Simulation summary

When Re2Mo2N [R-3m] is calculated with vdW-DF-cx, the volume is 12.9 Å³/atom.
When a (100)-oriented surface of FeCa6N5 [C2] is calculated with r2SCAN, the ionization energy is 2.85 eV.